| Formula | Space group | System | Theory | Result |
|---|---|---|---|---|
| Ba2CaYSe4 | P2/m | - | r2SCAN+rVV10 | ρλ along the worst axis 36.5 ×10⁻¹⁶ Ω m² |
| CsCl-type IrAl | - | - | r²SCAN | plasma energy 4.38 eV; Fermi-surface rms average of vF 7.38 ×10⁵ m/s; resistivity–mean free path product (ρλ) 24.0 ×10⁻¹⁶ Ω m² |
| Pd6PtAu5 | Cmmm | - | r²SCAN | CIELAB lightness L* 82; a* 1; color parameter b* 6; CIE 1976 a,b chroma 6 |
| AgCu2InF8 | I-4 | - | r2SCAN+U | cell volume per atom 12.6 Å3/atom |
| Cs3(HSeO4)(SeO4) | P21/m | - | r²SCAN | hydrogen electric field gradient (Vzz) 1.69 ×10²¹ V/m²; ηQ(H) 0.28; absolute value of the nuclear quadrupole coupling constant of hydrogen 0.117 MHz; highest nuclear quadrupole resonance frequency of hydrogen 0.096 MHz |
| Sr2Au5Ge | I4mm | - | r²SCAN | unscreened free-carrier plasma energy ħω_p 3.78 eV; smallest principal Drude plasma energy ħω_p 2.59 eV; lowest bulk plasmon energy 9.72 eV; plasmonic quality factor −ε1/ε2 at 633 nm 0.44; fraction of incident sunlight absorbed by an opaque specimen 38 %; T_lum (film thickness 10 nm) 32 % |
| Cs2ZnSiTe4 | Fddd | - | r2SCAN+rVV10 | average QTAIM atomic volume of Cs 41.9 Å³; average QTAIM atomic volume of Zn 16.6 Å³; average QTAIM atomic volume of Si 15.3 Å³; average QTAIM atomic volume of Te 50.0 Å³ |
| K3Cd2PuO6 | C2/m | - | r2SCAN shifted to the HSE06 gap | principal refractive index at 589 nm (axis nearly normal to the ab plane) 1.89; principal refractive index at 589 nm (5° from b) 1.97; refractive index for 589 nm light polarised at an angle of 8° to the a-axis 1.98 |
| K2Sc2As2O | I4/mmm | - | r²SCAN | ΔE_hull 3 meV per atom; crystal binding energy relative to isolated atoms 4.34 eV per atom; ρ 3.44 g/cm^3 |
| Ni3Ir | P63/mmc | - | r²SCAN | mean imaginary dielectric constant ε₂ due to interband transitions at wavelengths of 800 to 2500 nm 53 |
| Li3Pd3Al2 | R3m | - | r²SCAN | cell volume per atom 13.7 Å3/atom |
| Na2Ag2ThSe4 | C2/m | - | r2SCAN+rVV10 | formation energy per atom -1.18 eV per atom |
| Pd3PtSb | C2/m | 121Sb Mössbauer spectrum | r²SCAN | Sb IS vs. InSb 1.39 mm/s; quadrupole coupling eQV_zz at the Sb site -3.32 mm/s; antimony electric field gradient (Vzz) 7.58 ×10²¹ V/m²; ηQ(Sb) 0.64 |
| divanadium trioxide | P-1 | - | r2SCAN+U shifted to the HSE06 gap | computed absorption onset relative to the band gap 0.10 eV; threshold energy for direct absorption of 10 per micrometer 3.11 eV; optical absorption coefficient for vertical transitions at a wavelength of 589 nm 0.00 per μm; limiting efficiency of a 0.5-micrometre-thick solar cell based on the direct absorption spectrum 9.9 % |
| C15H22O2 | C2 | - | r2SCAN+rVV10 | carbon 2p occupation number per atom 2.9; mean energy of the filled carbon 2p states measured from the valence band edge -4.45 eV; hydrogen 1s occupation number per atom 0.7; mean energy of the filled hydrogen 1s states measured from the valence band edge -4.64 eV; oxygen 2p occupation number per atom 4.6; mean energy of the filled oxygen 2p states measured from the valence band edge -2.91 eV |
| YMnGe | Pnma | - | r²SCAN | real part of the dielectric function at 633 nm 5.7; absorptive part ε2 of the complex permittivity for 633 nm light 18 |
| Sr4PI5 | C2/m | - | r2SCAN+rVV10 | cell volume per atom 40.3 Å3/atom |
| Sr2Ge3 | Cmcm | - | r²SCAN | unscreened free-carrier plasma energy ħω_p 3.31 eV; smallest principal Drude plasma energy ħω_p 1.96 eV; lowest bulk plasmon energy 12.67 eV; plasmonic quality factor −ε1/ε2 at 633 nm 0.09; fraction of incident sunlight absorbed by an opaque specimen 53 %; T_lum (film thickness 10 nm) 43 % |
| La3Zn7Ga4 | C2/m | - | r²SCAN | CIELAB lightness L* 83; a* -1; color parameter b* 3; CIE 1976 a,b chroma 3 |
| C15H12N2OS | P-1 | - | r2SCAN+rVV10 | electron effective mass at 9° from the b axis 5.7 mₑ; electron eff. mass (10° off the (100) normal) 13 mₑ; electron effective mass at 7° from the normal to the ab plane 25 mₑ |
| Ag(AsF6)F | Pnma | - | r²SCAN | fluorine 2p occupation number per atom 5.5; mean energy of the filled fluorine 2p states measured from the valence band edge -2.93 eV |
| ThSbNSe2 | P4/nmm | - | r2SCAN+rVV10 | closest Th–N contact distance 2.34 Å; closest Sb–Se contact distance 2.54 Å |
| Dy-123 | Pmmm | - | r²SCAN | maximum atomic-sphere spin moment excluding 4f moments 0.40 μB |
| TiNb5Sn2 | P-4m2 | - | r²SCAN | formation energy per atom -0.24 eV per atom |